Calculated properties

We ran RPBE at r2SCAN's lattice on the carbon–tin complex (C_O–Sn_Ga) in beta-gallium oxide in C2/m (charge state -1, 4-fold coordinated O site and 6-fold coordinated Ga site, C1 symmetry) and found that its mean distance from C to 2 Ga neighbours (for the defect's C) is 1.901 Å.